Computed values

| Crystal | System | Theory | Remark | Energy of the Ta interstitial/interstitialcy relative to the lowest-energy Ta configuration there [eV] |
|---|---|---|---|---|
| Ta diffusion along the coincidence interface of Rh(111) with O-terminated α-quartz SiO2(0001) | matched at 13:4 surface cells, rotated by 13.9°, SiO2 strained by -1.5% and -1.5% | RPBE | the same calculation in r2SCAN missed its lab check; an idealized interface; metastable, as the host can rebuild around the defect | 1.61 |